Computed values

1. monoclinic Ag$_{6}$O$_{8}$Re$_{2}$SeTe (P2$_{1}$): DFT (r2SCAN) enthalpy of formation -0.93 eV/atom
2. orthorhombic NiO$_{2}$ (Pnnm): hybrid DFT (HSE06) theoretical lowest direct bandgap 0.61 eV
3. pyrochlore Ge$_{2}$O$_{7}$Sm$_{2}$: DFT (r2SCAN) modulus of rigidity 114 GPa, elastic modulus (E) 291 GPa
4. orthorhombic AlAsBe$_{7}$Te$_{7}$ (Pmm2): hybrid DFT (HSE06) theoretical electronic band gap 2.41 eV